Cu₄Ni [I4/m], (110)-oriented surface, 11.9-Å-thick slab; r2SCAN; D(E) averaged from about 0.2 eV below to about 0.2 eV above EF 0.408 states/eV per atom
Ga₂InAlPSb₃ [Pm]; r2SCAN; highest Γ-point phonon frequency of the simulation cell 369.2 cm^-1; mixing energy relative to In₂Ga₂PSb₃ and Al₂Ga₂PSb₃ in the Amm2 structure 6.906 meV/atom
AlInScN₃ [C2/c], (010)-oriented surface, 4.7-Å-thick slab; LDA (remark: doubtful: it includes the strain energy of another functional's geometry); specific surface energy 2.5 J/m2
NaCsTe [P4/nmm], (100)-oriented surface, 7.9-Å-thick slab; r2SCAN+D4 (remark: doubtful: it includes the strain energy of another functional's geometry); specific surface energy 0.3 J/m2
Sn₆PtSr₂ [P3̄m1], (0001)-oriented surface, 18.0-Å-thick slab; PET-MAD-S 1.6 (machine-learned potential) (remark: doubtful: the cells may differ in a second way, such as a distortion that only some of them made, so their differences needn't come from the stated change); specific surface energy 0.6 J/m2
LuHOSe [P2₁/m]; BEEF-vdW; electron effective mass 1.02 m_0
Ni₅GeSi [P4/mmm]; r2SCAN; lattice parameter a 3.620 Å; lattice parameter c 6.130 Å
WMo2CrN4 [P-6m2], neutral W vacancy, 32-atom cell; r2SCAN; D(E) averaged from about 0.4 eV below to about 0.4 eV above EF 0.492 states/eV per atom
Co₃Nb₂Ge [P6₃/mmc], (101̄0)-oriented surface, 4.2-Å-thick slab; PET-OMat-S (machine-learned potential); specific surface energy 2.5 J/m2
δ-MoN [P6₃mc]; WC; D(E) averaged from about 0.4 eV below to about 0.4 eV above EF 0.390 states/eV per atom
Al₃In₅Ba₂ [P4̄m2], neutral Al monovacancy (VAl) (5-fold site), 30-atom cell, chemical potentials of the pure elements; HSE06 (remark: doubtful: it includes the strain energy of another functional's geometry); ΔEf 0.9 eV
Co₃ZrSi₂ [P6/mmm], neutral Co on the Zr site (CoZr), 36-atom cell, chemical potentials of the pure elements; SOGGA11 (remark: doubtful: it includes the strain energy of another functional's geometry); ΔEf 2.7 eV